{"formula": "rock-salt PbSe", "sg": "Fm-3m", "case": "interstitial Pt", "xc": "HSE06", "distance from the Pt atom to its nearest neighbour, Se (charge 0) [Å]": 2.40}